DFT results

ZnIn4ON4 in R3m by r2SCAN+rVV10 => theoretical energy band gap 0.0 eV
Au3VTe4 in P-43m by r2SCAN+rVV10 => shear modulus 15 GPa, E 39 GPa